crystal & symmetry & system & functional & calculated E$_{g}$^dir [eV] \\
\hline
tetragonal CsK$_{4}$CuO$_{2}$Se & P4/mmm & ε_[001] = +1.5%, uniaxial & PBEsol & 1.141 \\